* Rb₂In₂As₂O [#12], S dopant on an O site (S_{O}), sublattice concentration 1/4: LDA computed largest energy gap near the Fermi level 0.612 eV, computed HOMO-LUMO gap 0.612 eV
* FePtCu₂ [#99], (1 1 0) face, t_film = 3.8 Å: PBEsol average nearest-neighbor distance 2.447 Å, extent of the slab's atomic coordinates along the surface normal 1.994 Å, minimum interatomic distance 2.406 Å
* tin sesquisulfide [#11]: rVV10 E_form -0.49 eV atom⁻¹; vs lab value: Sn2S3 (Pnma): formation enthalpy -263.59 kJ/mol (298 K)
* PbCdZn6Se8 [P-42m], neutral Li interstitial, 32-atom cell: PBEsol computed HOMO-LUMO gap 0.000 eV